Simulation summary

| Compound | Symmetry | Functional | Result |
|---|---|---|---|
| TaNb3C4 | Cmmm | rSCAN | density of states within about 0.2 eV of the Fermi energy 0.330 states/eV per atom |
| Cd5PbS3Se3 | Cm | PET-MAD-S 1.6+D3(BJ) (machine-learned potential) | volume per atom 28 Å³ per atom |